Computed values

Task: estimate the PBE result for InGa3Al2As2Sb4 in Cm.
Answer: mixing energy relative to Ga$_{2}$AlAsSb$_{2}$ and In$_{2}$AlAsSb$_{2}$ in the Cm structure 0.827 meV atom⁻¹